Calculated properties

1. SiH3N(C(CH3)(NCH3))(CH3) adsorbed on Sc/Si-terminated ScSi(010) (axes c < a < b): rev-vdW-DF2 shortest bond from adsorbate N to surface Sc 2.30 Å, shortest bond from adsorbate Si to surface Sc 2.73 Å, shortest bond from adsorbate H to surface Sc 1.98 Å, longest C-N bond length within the adsorbate 1.47 Å, C-C bond length within the adsorbate 1.50 Å, N-Si bond length within the adsorbate 1.85 Å
2. Sc(CH₃NCH₂)(N(CH₃)₂)2/Al₃Sc(111) (Al/Sc-terminated): rev-vdW-DF2 shortest bond from adsorbate N to surface Sc 2.40 Å, longest Sc-N bond length within the adsorbate 2.29 Å, longest C-N bond length within the adsorbate 1.48 Å, Sc-C bond length within the adsorbate 2.75 Å